Simulation summary

When SrF2 in Pnma is calculated with DD-RSH-CAM with spin-orbit coupling, the computed E_g^dir − E_g (DD-RSH-CAM) is 0.00 eV.
We ran DD-RSH-CAM with spin-orbit coupling on NaPbI3 in R3c and found that its computed E_g^dir − E_g (DD-RSH-CAM) is 0.00 eV.
When LiGe2N3 in Cmc21 is calculated with DD-RSH-CAM with spin-orbit coupling, the computed E_g^dir − E_g (DD-RSH-CAM) is 0.00 eV.
We ran DD-RSH-CAM with spin-orbit coupling on Na2HgSiS4 in I-4 and found that its computed E_g^dir − E_g (DD-RSH-CAM) is 0.32 eV.
When ordered Mg1.5Zn1.5N2 in I213 is calculated with DD-RSH-CAM with spin-orbit coupling, the computed E_g^dir − E_g (DD-RSH-CAM) is 0.00 eV.
We ran DD-RSH-CAM with spin-orbit coupling on BaAg2SnSe4 in I222 and found that its computed E_g^dir − E_g (DD-RSH-CAM) is 0.28 eV.
We ran DD-RSH-CAM with spin-orbit coupling on CsSrTeCl in P4/nmm and found that its computed E_g^dir − E_g (DD-RSH-CAM) is 0.00 eV.
When HfS2 in P63mc is calculated with DD-RSH-CAM with spin-orbit coupling, the computed E_g^dir − E_g (DD-RSH-CAM) is 0.88 eV.
When BeAl2S4 in Fd-3m is calculated with DD-RSH-CAM, the computed E_g^dir − E_g (DD-RSH-CAM) is 0.04 eV.
We ran DD-RSH-CAM with spin-orbit coupling on Hg3S2 in P3221 and found that its computed E_g^dir − E_g (DD-RSH-CAM) is 0.16 eV.
When CsInSnCl6 in Pna21 is calculated with DD-RSH-CAM with spin-orbit coupling, the computed E_g^dir − E_g (DD-RSH-CAM) is 0.00 eV.
We ran DD-RSH-CAM with spin-orbit coupling on As4OS3·H2O in P1 and found that its computed E_g^dir − E_g (DD-RSH-CAM) is 0.84 eV.
When Rb2LiYF6 in Fm-3m is calculated with DD-RSH-CAM with spin-orbit coupling, the computed E_g^dir − E_g (DD-RSH-CAM) is 0.00 eV.
We ran DD-RSH-CAM with spin-orbit coupling on Ba2HfSnO6 in Fm-3m and found that its computed E_g^dir − E_g (DD-RSH-CAM) is 0.00 eV.
We ran DD-RSH-CAM with spin-orbit coupling on GeSeS in Pm and found that its computed E_g^dir − E_g (DD-RSH-CAM) is 0.00 eV.
We ran DD-RSH-CAM with spin-orbit coupling on orthorhombic CaSnO3 and found that its computed E_g^dir − E_g (DD-RSH-CAM) is 0.00 eV.
We ran DD-RSH-CAM with spin-orbit coupling on LiCuAl2Se4 in I-4 and found that its computed E_g^dir − E_g (DD-RSH-CAM) is 0.00 eV.
We ran DD-RSH-CAM with spin-orbit coupling on ordered Mg0.5Zn0.5Se in I-42d and found that its computed E_g^dir − E_g (DD-RSH-CAM) is 0.00 eV.
When Cu2ZnB2S5 in P1 is calculated with DD-RSH-CAM with spin-orbit coupling, the computed E_g^dir − E_g (DD-RSH-CAM) is 0.35 eV.
When LuAlB2O6 in C2/c is calculated with DD-RSH-CAM with spin-orbit coupling, the computed E_g^dir − E_g (DD-RSH-CAM) is 0.19 eV.
When ordered Rb1.5K0.5NaP in P3m1 is calculated with DD-RSH-CAM with spin-orbit coupling, the computed E_g^dir − E_g (DD-RSH-CAM) is 0.00 eV.
When cubic CsPbF3 is calculated with DD-RSH-CAM with spin-orbit coupling, the computed E_g^dir − E_g (DD-RSH-CAM) is 0.00 eV.
We ran DD-RSH-CAM with spin-orbit coupling on BaCuSeF in P4/nmm and found that its computed E_g^dir − E_g (DD-RSH-CAM) is 0.00 eV.
When TlInBrCl in P21/m is calculated with DD-RSH-CAM with spin-orbit coupling, the computed E_g^dir − E_g (DD-RSH-CAM) is 0.17 eV.